DFT results

Q: What does HSE06 hybrid DFT give for Ru substituting for Si in 1T-SiTe2 (P-3m1) (1 in 9) (remark: doubtful: it includes the strain energy of another functional's geometry)?
A: The substitution energy is -1.6 eV.

Task: estimate the GGA-PBEsol result for Ta5Si3 (Fmmm).
Answer: density of states within about 0.4 eV of the Fermi level 0.360 states/eV per atom